Computed values

DFT-r2SCAN predicts that an interstitial N2 molecule in amorphous InGaZnO4 (cooled at 3 K/ps) (at a site beside a void where it rests at charge 0 as an N2 molecule, with N bonded to In at 2.54 Å, and N bonded to no metal, Fermi level at the conduction band minimum, against N2 gas) (remark: a learned potential made the glass; not checked against measurements; without dispersion; one site in one model) has an energy required to form the defect in charge state 0 of 1.14 eV.
optB88-vdW//rev-vdW-DF2 predicts that SiCl3N(CH3)2(ads) on CoSi2(110) with Co/Si termination (remark: the same calculation in rev-vdW-DF2 missed its lab check) has an adsorption energy E_ads (negative = bound) of -0.85 eV and a ΔE_form against gas-phase CH4, NH3, SiH4, HCl and H2 of -2.07 eV.
HSE06 ΔSCF on r2SCAN+rVV10 geometries gives a surface Zr atom (bonded to 7 O and H, and to Si of the adsorbate; 1.2 Å below the adsorbate-free surface's top heavy atom) beside reacted SiH2I2 (split into SiH2 (on O and Zr), I (on Zr) and I (with no bond to the surface)) on hydroxylated monoclinic ZrO2(-111), with 4.5 bridging OH per nm² (coverage 0.75 per nm²) (remark: its lab check passed, but had no case like this; other products may be lower; less sure, as electrons probably drifted into a level that the hole pulls down; less sure for a transition metal in a compound) a Zr 3d5/2 relative binding energy (substrate line set to zero) of 0.32 eV.
PBE0-D3(BJ) predicts that gaseous AlEt3(SMe2) has a central-atom-to-ligand Al-C distance of 1.986 Å, a central-atom-to-ligand Al-S distance of 2.510 Å, an intrinsic atomic orbital partial charge on the central aluminum of 0.92 e and a net Bader charge on the Al center of 2.30 e.
ωB97M-V/SMD//B3LYP-D4 gives the breaking of the Si-O bond in a cluster model of SiO2, Si(OSiH3)(OH)2-OSiH3, on reaction with HF2⁻ in the aqueous phase (associative pathway, 3 additional explicit waters, etchant concentration 1 mol/L) (remark: this method missed its lab check; the change with temperature is unreliable) an activation free energy at 80 °C (largest rise from the reactants or any earlier minimum) of 58.6 kJ mol⁻¹ and a base-10 logarithm of the per-bond Eyring rate in s⁻¹ at 80 °C and an etchant concentration of 1 mol L⁻¹ of 4.2.
PBEsol on HSE06 geometries predicts that the O_C defect in C (space group Fd-3m) (charge +1, spin 1/2, about C3v symmetry, nucleus: C with 4 C at 1.53 to 1.55 Å, 2.32 Å from the atom with the most spin, mean of 3 alike) has an A_iso(¹³C) of 35.0 MHz, an axial component b of the carbon-13 hyperfine tensor (A∥ = a + 2b) of 4.42 MHz and a site spin magnetisation (Voronoi-cell integration) of 0.038 electrons.
rev-vdW-DF2 gives one Sn atom on free-standing monolayer 1H-NbS2 with one S vacancy in the upper face (where it lands from above) a Bader effective charge of Sn, positive for electron loss of 0.58 e, a Hirshfeld magnetic moment of Sn of 0.00 μB, a total spin moment of the cell of 0 μB, a shortest Sn–S distance d_min of 2.72 Å and a shortest Sn–Nb distance d_min of 3.19 Å.
r2SCAN+rVV10 predicts that wurtzite-type Al0.75Sc0.25N with calcium substituted on 2.08% and zirconium on 2.08% of the cation sites (no applied stress, one SQS realization with cell contents Al34Sc12ZrCaN48) has a mean Bader charge on Al atoms of 2.49 e, a mean Bader charge on Sc atoms of 1.88 e, a mean Bader charge on Ca atoms of 1.42 e, a mean Bader charge on Zr atoms of 2.32 e and a mean Bader charge on N atoms of -2.31 e.
ωB97M-V/C-PCM//B3LYP-D4 predicts that the aqueous cleavage of the Si-Si bond of Si(OH)3-SiH3 (a cluster model of silicon) by HCl (3 further explicit waters, etchant at 1 mol/L, its parts already together, an alternative to the lowest path found, associative path) (remark: this method missed its lab check) has an activation free energy at 25 °C (largest rise from the reactants or any earlier minimum) of 129.5 kJ mol⁻¹.
DFT-PBEsol gives Ti-site-substituted BaTiO3 in the perovskite structure (7 Sn per 8 f.u.) (one quasi-random cell, stress-free, space group Pm-3m, pseudocubic axes a ≤ b ≤ c) (remark: the same calculation in r2SCAN+rVV10 missed its lab check; its symmetry isn't settled) a soft-mode frequency along the a axis of 122 cm^-1, a b-axis soft-mode frequency of 122 cm^-1, an ω_soft (E ∥ c) of 122 cm^-1, a soft-mode fraction of the ionic dielectric constant along a of 0.23, a relative contribution of the soft mode to the lattice dielectric constant along b of 0.23 and a soft-mode fraction of the ionic dielectric tensor component ε_ion,cc of 0.23.
optB88-vdW//rev-vdW-DF2 predicts that NH2NH adsorbed on Ru(0001) precovered with 1.9 chd per nm² (1.59 nm² cell, chd: 1,3-cyclohexadiene) (remark: the same calculation in rev-vdW-DF2 missed its lab check on clean surfaces; the clean surface's cell may differ in width) has a ΔE_ads relative to the clean surface (positive = weaker adsorption) of 0.32 eV.
PBE0-D3(BJ)/SMD//B3LYP-D4 with no outer waters and a literature proton hydration energy gives the aqueous half-reaction [RuF(OH)4(H2O)]⁻ + e⁻ ⇌ [RuF(OH)4(H2O)]²⁻ (remark: the same calculation in ωB97M-V/SMD missed its lab check; the method's mean absolute error on like measurements is 0.38 V) a standard electrode potential relative to the standard hydrogen electrode (SHE) of -0.71 V.
LDA on r2SCAN+rVV10 geometries predicts that a freestanding GaN thin film with (110) surfaces and 7 cation layers derived from the Fm-3m rocksalt structure (pristine surface) (remark: not checked against measurements) has an energy of the crystal that it was cut from relative to the bulk wurtzite (P63mc) phase of 872.5 meV per cation.
DFT-HSE06 gives the Cd_Si defect in α-quartz SiO2 (space group P3_221) (total spin moment of 1 μB in the -1 charge state and 0 μB in the -2 charge state) (remark: such energies were too low in their lab check) a vertical transition energy for radiative electron capture, initial charge state -1 of 3.00 eV, a vertical absorption energy for exciting an electron from the defect at charge -2 to the conduction band of 5.50 eV, a vertical optical emission energy, defect to valence band, charge -2 before capture of 2.32 eV and a vertical optical ionization energy, hole to the valence band, initial charge state -1 of 4.82 eV.
r2SCAN with HSE06 band edges predicts that the Ce_Hf defect in monoclinic HfO2 (space group P2_1/c) (using elemental reference phases for the atomic chemical potentials) (remark: not checked against measurements) has an E_form (EF at midgap) of 1.19 eV and an equilibrium charge state for a mid-gap Fermi level of 0.00 e.
LDA on r2SCAN+rVV10 geometries predicts that (001)-oriented polar orthorhombic Hf0.5Zr0.5O2 (space group Pca2_1) between short-circuited (110)-oriented molybdenum electrodes (8 cation planes thick, ordered alloy, bcc Mo strained to fit the film, abrupt single-domain model, polarization counted from cubic fluorite, with 1/6 O removed for each outermost cation at its top interface, at the bottom electrode) (remark: the same calculation in r2SCAN+rVV10 missed its lab check; includes any change in the interface's bonding) has a change in electron Schottky barrier height on polarization reversal (P away from minus toward the electrode) of 0.21 eV.
transition-state theory on rev-vdW-DF2//r2SCAN+rVV10 predicts that the reaction C5H4N* + H2 → pyridine + H* at a full inhibitor layer of pyridine (bound by pyridine → C5H4N* + ½ H2; 4.5 per nm²) on TiN(100) (clean surface) (10 Pa gas pressure, 1.78 nm² cell) (remark: r2SCAN+rVV10 missed its lab check on layers' densities and losses) has an Arrhenius activation energy referenced to the adsorbed state at 250 °C of 0.54 eV, a log10 of the forward rate constant from the adsorbed state (s⁻¹) at 250 °C of 7.1, a log10 of the backward rate constant (s⁻¹) at 250 °C of 5.4, an Arrhenius activation energy for desorption of the gaseous product at 250 °C of 0.98 eV, a 250 °C desorption rate constant of the gaseous product, as log10(k/s⁻¹) of 8.1 and a base-10 logarithm of the reactive sticking coefficient, 250 °C of -7.5.
DFT-r2SCAN predicts that the 10 O atoms (those within 4 Å of the defect) at an O vacancy (charge 0; the missing O was bonded to 1 Ga and 3 Zn; nearest metals Zn at 1.5 Å, Ga at 1.7 Å, Zn at 2.0 Å, Zn at 3.1 Å and Zn at 3.2 Å) in a-GaZnO (Ga:Zn = 1:2) (remark: not checked against measurements; a learned potential made the glass) has an average defect-induced change in the initial-state O 1s binding energy of the same atoms of -0.14 eV.
DFT-r2SCAN gives MoSi2 (space group I4/mmm) (C11b lattice, tensile axis [100], 4 GPa isotropic pressure maintained, all other σij relaxed, σ and ε taken from the pressurized state) (remark: past the first instability in r2SCAN) a min. Si-Si distance at max. stress (neighbors defined at zero strain) of 2.49 Å, a largest separation of initially neighboring silicon atoms at the highest stress reached of 2.74 Å, a smallest molybdenum–silicon separation at maximum stress between atoms that were neighbours at zero strain of 2.57 Å and a maximum Mo–Si bond length at peak stress (bonds as defined in the unstrained crystal) of 2.70 Å.
harmonic transition-state theory on optB88-vdW//rev-vdW-DF2 predicts that the reaction Al(CH3)* + H* → Al* + CH4* on Al-terminated θ-CuAl2(001) (remark: the same calculation in rev-vdW-DF2 missed its lab check on barriers) has a log10 of the reverse rate constant in s⁻¹ at 300 °C, per site at unit coverages of -4.4.
DFT-r2SCAN predicts that Pca21-phase HfO2 in which Zr fills adjacent cation planes normal to a in turn, on 25% of the cation sites (zero stress, Hf24Zr8O64 supercell, homogeneous switching with the polar and spacer layers exchanging roles) (remark: not checked against measurements; another path to the same state is lower) has a polarisation switching barrier of 67.8 meV per formula unit.
r2SCAN on HSE06 geometries gives a Va_Si-H_i pair in Si (charge 0, spin 1/2, about Cs symmetry, nucleus: Si with 3 Si at 2.35 to 2.49 Å, 3.72 Å from the atom with the most spin, mean of 2 alike) a site spin magnetisation (Voronoi-cell integration) of 0.021 electrons.
a mean-field microkinetic model on rev-vdW-DF2 (worse than guessing on published processes) predicts that thermal ALD of TiSi2 on Si-terminated C54-TiSi2(111) from Ti(N(CH3)2)3Cp, then SiH3CH3 (doses: 10 Pa for 2 s then 100 Pa for 10 s, with 5 s purges) (remark: this model missed its lab check; the model has no sink for the precursor's carbon, so any that stays limits growth; saturation is unsure, as dense layers rebuild the surface; no growth of TiSi2, with solid SiC favoured; that may be false, as this functional puts deposition too far uphill) has a net Si deposition per ALD cycle at 100 °C of 0.00 atoms/nm² and a net Ti deposition per ALD cycle at 100 °C of 0.00 atoms/nm².
a collision-limit estimate on ωB97M(2)//PBE0-D3(BJ) predicts that the gas-phase reaction In(SiH3)Cl2 → InCl2 + SiH3 (remark: not checked against measurements) has a maximum possible log10 k∞ at 200 °C, k∞ in s⁻¹ of -10.4, a maximum possible log10 k∞ at 300 °C, k∞ in s⁻¹ of -5.4 and a maximum possible log10 k∞ at 400 °C, k∞ in s⁻¹ of -1.9.